formula  space group  theory  remark  energy of mixing from Au3SnSb2 and Au3SnBi2 in the I4/mmm structure [meV/atom]
BiSnAu3Sb  Cmcm  r2SCAN+SOC  doubtful: the cell and its end members may not have kept one structure  3.241